With HSE06, we obtain for a neutral O interstitial (O_i) in orthorhombic SrPbTi2O6 in Pmm2 (30 atoms/cell) (remark: doubtful: the step to a band edge, which was taken from another method's bands, may not hold here) a calculated widest gap near the Fermi level of 3.674 eV and a calculated gap between filled and empty levels of 3.674 eV. As measured, Pb0.5Sr0.5TiO3 (alloy) has an optical gap of 3.55 eV (film). With SevenNet-l3i5 (machine-learned potential), we obtain for MgRuN2 in R3m a shear modulus (Hill average) of 22.41 GPa, a Young's modulus (Hill average) of 63.84 GPa, an elastic constant C11 of 202.8 GPa, an elastic constant C12 of 153.7 GPa, an elastic constant C13 of 101.0 GPa and an elastic constant C33 of 173.1 GPa. With PBEsol, we obtain for the (100) surface of Pt2Ni3 in C2/m (3.7 Å film) a work function of 5.1 eV. With PBEsol, we obtain for a rhombohedral In2CS(11-20) slab in R3m (7.7 Å thick) an ionization energy of 5.0 eV. With PBEsol, we obtain for a neutral F vacancy (VF) in cubic PbZr3O4F6 in Fm-3m (28 atoms/cell) (remark: doubtful) a net spin moment of the cell of 0.066 μB and a largest spin moment on one atom of 0.008 μB. With PBE+D4, we obtain for rhombohedral Ga2NP in R3m (remark: doubtful: it includes the strain energy of another functional's geometry) a formation energy of -0.2 eV per atom. Calculations on an AuCu3-type YSn3(111) slab (8.0 Å thick) with r2SCAN (remark: doubtful) yield a density of states within about 0.2 eV of the Fermi level of 0.424 states/eV per atom. With PBEsol, we obtain for a rhombohedral MgZnSe2(10-10) slab in R-3m (6.6 Å thick) an electron affinity of 4.6 eV.